Computed values

Calculations on tetragonal HfV2In (P4/mmm) (keeping the HfZr2In lattice) with PET-OMat-S (machine-learned potential) yield an elastic constant C11 of 28.01 GPa, an elastic constant C12 of 11.77 GPa, an elastic constant C13 of 19.12 GPa, an elastic constant C33 of 18.79 GPa and an elastic constant C44 of 24.92 GPa.

With PET-OMat-S (machine-learned potential), we obtain for cubic MnIr2Ge (Fm-3m) an elastic constant C11 of 141.4 GPa, an elastic constant C12 of 221.3 GPa and an elastic constant C44 of 69.85 GPa.

With SevenNet-0 (machine-learned potential), we obtain for tetragonal Zn2B2SiO7 (P-421m) an elastic constant C11 of 239.7 GPa, an elastic constant C12 of 81.86 GPa, an elastic constant C13 of 19.70 GPa, an elastic constant C33 of 207.1 GPa and an elastic constant C44 of -91.39 GPa.

With SevenNet-l3i5 (machine-learned potential), we obtain for TiIr5 (F-43m) (on the lattice of TiCo5) an elastic constant C11 of -137.1 GPa, an elastic constant C12 of -243.4 GPa and an elastic constant C44 of 34.70 GPa.

Calculations on cubic LuWF6 (Fm-3m) (keeping the ScWF6 lattice) with PET-MAD-S 1.6 (machine-learned potential) yield an elastic constant C11 of 367.0 GPa, an elastic constant C12 of 18.12 GPa and an elastic constant C44 of -2.08 GPa.

With SevenNet-0 (machine-learned potential), we obtain for rhombohedral AgHoO2 (R-3m) (remark: not the ground state) an elastic constant C11 of 205.2 GPa, an elastic constant C12 of 102.1 GPa, an elastic constant C13 of 68.19 GPa, an elastic constant C33 of 113.3 GPa and an elastic constant C44 of -12.92 GPa.

With PET-OMat-S (machine-learned potential), we obtain for tetragonal Sn2HgBi2 (I4/mmm) an elastic constant C11 of 20.73 GPa, an elastic constant C12 of 31.51 GPa, an elastic constant C13 of 18.66 GPa, an elastic constant C33 of 33.78 GPa and an elastic constant C44 of -0.63 GPa.

Calculations on rhombohedral Ti3Cr2C2N3 (R3m) with MACE-MPA-0 (machine-learned potential) yield an elastic constant C11 of 427.4 GPa, an elastic constant C12 of 152.1 GPa, an elastic constant C13 of 139.8 GPa, an elastic constant C33 of 341.1 GPa and an elastic constant C44 of -271.0 GPa.

Calculations on tetragonal Sc4BiSe3 (I4/mmm) with SevenNet-0 (machine-learned potential) yield an elastic constant C11 of 147.5 GPa, an elastic constant C12 of 30.53 GPa, an elastic constant C13 of 33.52 GPa, an elastic constant C33 of 159.7 GPa and an elastic constant C44 of -3.41 GPa.

With PBEsol, we obtain for trigonal ScAgSe2 (P3m1) (keeping the ScAgS2 lattice) an elastic constant C11 of 126.8 GPa, an elastic constant C12 of 106.3 GPa, an elastic constant C13 of 116.5 GPa, an elastic constant C33 of 169.1 GPa and an elastic constant C44 of -29.79 GPa.

Calculations on trigonal ordered In0.5Al2.5BN4 (P3m1) with PET-OMat-S (machine-learned potential) yield an elastic constant C11 of 228.6 GPa, an elastic constant C12 of 229.8 GPa, an elastic constant C13 of 98.44 GPa, an elastic constant C33 of 459.9 GPa and an elastic constant C44 of 86.02 GPa.

Calculations on cubic NiRu (Pm-3m) (keeping the NiCu lattice) with PET-OMat-S (machine-learned potential) yield an elastic constant C11 of 375.9 GPa, an elastic constant C12 of 394.9 GPa and an elastic constant C44 of 248.7 GPa.